First-principles data

Q: What does r²SCAN+rVV10 give for a single Bi adatom at a close-packed step of W(110) (remark: the slab's magnetism may be an artefact)?
A: The nearest-neighbor W distance at the step foot is 2.92 angstrom, the Bader partial charge at the base of the step is -0.21 e and the Hirshfeld local magnetic moment magnitude at the bottom of the step is 0.00 μ_B.